{"formula": "ordered Cd₀.₇₅Zn₀.₂₅O", "sg": "Pmn2₁, orthorhombic", "xc": "DFT (r2SCAN)", "gap slope with pressure [meV/GPa]": 0.8, "computed gap slope with log volume [eV]": -0.10, "computed least direct gap slope with log volume [eV]": -0.10, "hydrostatic bulk modulus [GPa]": 116}
{"formula": "Sr3(BO3)As", "sg": "P63/mmc", "xc": "DFT (r2SCAN)", "gap slope with pressure [meV/GPa]": 42.8, "computed gap slope with log volume [eV]": -2.46, "hydrostatic bulk modulus [GPa]": 57.4}
{"formula": "Al₁₂Zn₄Ca₁₄O₃₅", "sg": "F23, cubic", "xc": "DFT (r2SCAN)", "gap slope with pressure [meV/GPa]": -7.6, "computed gap slope with log volume [eV]": 0.91, "computed least direct gap slope with log volume [eV]": 0.84, "hydrostatic bulk modulus [GPa]": 120}
{"formula": "CsIn3", "sg": "I-4m2", "xc": "DFT (r2SCAN)", "gap slope with pressure [meV/GPa]": 64.5, "computed gap slope with log volume [eV]": -1.63, "computed least direct gap slope with log volume [eV]": -1.95, "hydrostatic bulk modulus [GPa]": 25.4}
{"formula": "In₂Zn₃Se₆", "sg": "R3, rhombohedral", "xc": "r²SCAN+rVV10", "gap slope with pressure [meV/GPa]": 33.6, "computed gap slope with log volume [eV]": -1.56, "computed least direct gap slope with log volume [eV]": -1.56, "hydrostatic bulk modulus [GPa]": 46.4}
{"formula": "NaCl-type HoN", "xc": "DFT (r2SCAN)", "remark": "4f levels left out", "gap slope with pressure [meV/GPa]": -12.4, "computed gap slope with log volume [eV]": 2.23, "computed least direct gap slope with log volume [eV]": 3.08, "hydrostatic bulk modulus [GPa]": 180}
{"formula": "Fe₂F₅·2H₂O", "sg": "C2/c, monoclinic", "xc": "r²SCAN+U", "gap slope with pressure [meV/GPa]": -34.0, "computed gap slope with log volume [eV]": 1.89, "computed least direct gap slope with log volume [eV]": 1.90, "log moment slope with log volume": 0.02, "hydrostatic bulk modulus [GPa]": 55.5}
{"formula": "Ac(OH)3", "sg": "P63/m", "xc": "DFT (r2SCAN)", "gap slope with pressure [meV/GPa]": 51.4, "computed gap slope with log volume [eV]": -2.66, "computed least direct gap slope with log volume [eV]": -2.66, "hydrostatic bulk modulus [GPa]": 51.8}
{"formula": "RuMo2Te4", "sg": "P1", "xc": "r²SCAN+rVV10", "gap slope with pressure [meV/GPa]": -50.1, "computed gap slope with log volume [eV]": 2.28, "computed least direct gap slope with log volume [eV]": 1.14, "hydrostatic bulk modulus [GPa]": 45.4}
{"formula": "orthorhombic Ti₃Bi₄O₁₂", "sg": "Aea2, orthorhombic", "xc": "DFT (r2SCAN)", "gap slope with pressure [meV/GPa]": -13.8, "computed gap slope with log volume [eV]": 1.05, "computed least direct gap slope with log volume [eV]": 2.03, "hydrostatic bulk modulus [GPa]": 76.2}
{"formula": "Pd₄TiHf₂Sb₄", "sg": "I4̄2m, tetragonal", "xc": "DFT (r2SCAN)", "gap slope with pressure [meV/GPa]": 10.5, "computed gap slope with log volume [eV]": -1.21, "computed least direct gap slope with log volume [eV]": -1.18, "hydrostatic bulk modulus [GPa]": 116}
{"formula": "C₄H₆O₄Zn", "sg": "P2₁/c, monoclinic", "xc": "r²SCAN+rVV10", "gap slope with pressure [meV/GPa]": -144, "computed gap slope with log volume [eV]": 1.42, "computed least direct gap slope with log volume [eV]": 1.24, "hydrostatic bulk modulus [GPa]": 9.9}